Simulation summary

With r2SCAN on HSE06 geometries, we obtain for Mn replacing Zr (Mn_Zr) in monoclinic zirconium(IV) oxide in P21/c (charge -1, spin 2, about C1 symmetry, nucleus: Mn with 6 O at 1.89 to 2.28 Å, part of the defect and with the most spin) (remark: transition-metal guests' couplings missed their lab check; the orbital term is left out, and may be large) an A_iso(⁵⁵Mn) of -103 MHz and an A_aniso(⁵⁵Mn) (A∥ = A_iso + 2A_aniso) of 28.6 MHz.